Calculated properties

## Ba2Mg4Sn3Sb (P-4m2, No. 115), Bi replacing Sb, 1/4 substitution
r2SCAN results
remark: doubtful
density of states N(E) averaged over approximately EF ± 0.4 eV: 0.217 states/eV per atom

## ScCo2(10-10) slab (P6_3/mmc, No. 194), 8.2 Å thick layer
HSE06 results
magnetization M: 0.9 μ_B/atom

## Pu2Pd2In (P4/mbm), (100) surface, 11.1 Å film
PBEsol+SOC results
remark: not the ground state
surface formation energy: 1.5 J/m²

## NbPd2, (110)-cut slab, thickness ≈ 9 Å, Hf substituted for the outermost Nb
r2SCAN results
electron work function: 4.3 eV